Simulation summary

Within DFT (PBE), L12 Pt3Zn in Pm-3m is found to have a lowest optical phonon at the zone centre (negative if imaginary) of 105.6 cm⁻¹.